We ran r²SCAN+rVV10 on monoclinic Ge2La6Sb3Te [C2/m] and found that its PDOS(EF) of lanthanum 5d orbitals per eV per atom of La is 0.33, its PDOS(EF) of lanthanum 4f orbitals per eV per atom of La is 0.086, its PDOS(EF) of germanium 4s orbitals per eV per atom of Ge is 0.002, its PDOS(EF) of germanium 4p orbitals per eV per atom of Ge is 1.13, its PDOS(EF) of antimony 5s orbitals per eV per atom of Sb is 0.004 and its PDOS(EF) of antimony 5p orbitals per eV per atom of Sb is 0.39.
When hexagonal AgAu6Zn6 [P6/mmm] is calculated with r2SCAN meta-GGA, the electronic DOS at the Fermi energy is 0.27 per eV per atom.